A Ru_Ir center in BaH6IrNa [F-43m] (site fraction 1/4) was studied in r2SCAN, where its a equals 7.795 Å, its average distance from the impurity site to the 6 nearest atoms equals 1.712 Å and its ΔV/V (per-atom volumes) equals 0.399 %.
The (11-20) surface of In4P3As [P3m1] (10.5 Å film) was studied in HISS, where its calculated Eg^dir equals 2.133 eV.
Within HSE06+D3(BJ), an In_Sn center (next to 6 Se) in Ge2S3Se5Sn2 [P3m1] (site fraction 1/6) is found to have a calculated largest Eg near the Fermi energy of 0.200 eV and a calculated E_gap (HOMO-LUMO) of 0.000 eV.
Within TASK, FrK2NbO4 [I-42m] is found to have a directional harmonic mean hole mass ⟨1/mh*⟩⁻¹ of 3.560 m_0.